DFT results

Formula; Symmetry; Theory; Result
FeSn2(CN)6; No. 147; r2SCAN+rVV10; volume 15.3 Å³/atom
Ir3AuSn4; No. 194; DFT-r2SCAN; net moment 0.00 μB/atom
RaIrGa4; No. 51; DFT-PBEsol; bulk modulus 62 GPa
Cu2MgZrO4; No. 57; DFT-r2SCAN; "density 5.07 g/cm³; energy above competing phases 56 meV/atom; cohesive energy 5.59 eV/atom"